Computed values

crystal; case; functional; remark; core-level Mo 3d5/2 binding energy (from the Fermi level, calibrated to one measured line) [eV]; core-level Mo 3d5/2 binding-energy shift (relative to the substrate's own line) [eV]; initial-state part of the Mo 3d5/2 shift (relative to the substrate's own line) [eV]; final-state (screening) part of the Mo 3d5/2 shift (relative to the substrate's own line) [eV]
clean Mo(110); "surface Mo atom (bonded to 10 Mo, and to W of the adsorbate; level with the adsorbate-free surface's top heavy atom; one of 2 alike) beside reacted WCl5 (split into ClW (on Mo) and 4 × Cl (on Mo)), coverage 0.89 × 10¹⁴ cm⁻²"; r2SCAN ΔSCF on r2SCAN+rVV10 geometries; "its lab check passed, but had no case like this; other products may be lower"; 227.47; -0.42; -0.46; 0.04